[DFT-r2SCAN] sample 3 of Si0.5Ge0.5 contacted by amorphous Ti0.50(Si,Ge)0.50 with the Si atom at site 1 of plane 3 (adjacent to 2 Ge and 2 Si) replaced by Al: ΔV on dopant incorporation = -4.49 Å^3, E_res after dopant removal = 0.0020 eV, magnitude of the residual volume change ΔV_res after dopant removal = 0.56 Å^3
[DFT-r2SCAN] sample 1 of Si0.5Ge0.5 contacted by amorphous Ti0.62(Si,Ge)0.38 with the Si atom at site 1 of plane 2 (adjacent to 2 Ge and 2 Si) replaced by P: ΔV on dopant incorporation = -1.32 Å^3, E_res after dopant removal = -4e-05 eV, magnitude of the residual volume change ΔV_res after dopant removal = 0.15 Å^3
[DFT-r2SCAN] Sb-for-Si substitution at plane 3, site 1 (4-fold coordinated by Si) in a-Ti0.50Si0.50-on-Si contact sample 14 (remark: the film changed): ΔV on dopant incorporation = 20.1 Å^3, E_res after dopant removal = -0.086 eV, magnitude of the residual volume change ΔV_res after dopant removal = 4.3 Å^3
[DFT-r2SCAN] Ga-for-Si substitution at plane 5, site 2 (4-fold coordinated by Si) in a-Ti0.50Si0.50-on-Si contact sample 1: ΔV on dopant incorporation = -0.0319 Å^3, E_res after dopant removal = 0.00036 eV, magnitude of the residual volume change ΔV_res after dopant removal = 0.074 Å^3
[DFT-r2SCAN] P for Si in plane 4 (site 8, with 4 Si as neighbours) at a contact of amorphous Ti0.50Si0.50 on Si, wide sample 1: ΔV on dopant incorporation = -3.73 Å^3, E_res after dopant removal = 3e-05 eV, magnitude of the residual volume change ΔV_res after dopant removal = 0.063 Å^3